When NiAu4Ag (P4/mmm) is calculated with DFT (PBEsol), the energy of formation is 0.0 eV/atom. We ran AM05 on D022 VNi3 (I4/mmm) (+1.5% biaxial strain in the (001) plane) (remark: without LO-TO splitting) and found that its top optical phonon is 305 cm-1. We ran PBEsol+SOC on NaMoTl2F6 (Fm-3m) (+2% biaxial strain in the (111) plane) and found that its largest spin moment on one atom is 2.493 μB and its largest orbital moment on one atom, in size is 0.075 μB. When Fr2LuInI6 (Fm-3m) is calculated with DFT (PBEsol) (remark: without LO-TO splitting), the top optical phonon is 128 cm-1.